Computed values

formula & case & functional & remark & result \\
\hline
regular Si-Si bond near the interface of SiO2 on Si(001) after nitridation of the SiO2, with 2 Cl atoms added & depth in Si = 1.2 Å, relative to interface 1 & TASK & one site in one model; the passivant doesn't stay bonded at the defect; the defect moves or rebonds away from this site; the same calculation in HSE06 missed its lab check & transition level above valence band of Si (0/-2) 0.75 eV \\
O vacancy near the interfaces of HfO2 over SiO2 on Si(001) & a-SiO2, 1.7 Å from interface 3, the 2nd SiO2/HfO2 interface, site with 2 Si neighbours & HSE06 & one site in one model; one charge is only metastable; this method missed its lab check & transition level above valence band of Si (+1/0) -0.95 eV; transition level below conduction band of Si (+1/0) 2.08 eV; transition level above valence band of amorphous HfO2 (+1/0) 2.27 eV; transition level below conduction band of amorphous HfO2 (+1/0) 3.29 eV; transition level above valence band of amorphous SiO2 (+1/0) 2.88 eV; transition level below conduction band of amorphous SiO2 (+1/0) 4.59 eV \\
Si vacancy defect near the (001) Si/Si4O5N2 interface & 3.4 Å into Si from interface 1, 4-fold Si-coordinated site & HISS & one site in one model; one charge is only metastable; a nearby site is lower; a lower state of another sort isn't counted; not converged with the cell's size; the same calculation in HSE06 missed its lab check & transition level above valence band of Si (-1/-2) 1.50 eV \\
P on Si's site with added H near the interface of HfO2 on Si(001) & 8.5 Å into the Si from interface 1, the upper (001) face of Si against HfO2 & HSE06 & one site in one model; a metastable level; the passivant doesn't stay bonded at the defect; this method missed its lab check & transition level above valence band of Si (+2/+1) 0.36 eV; transition level above valence band of Si (+1/0) 0.15 eV \\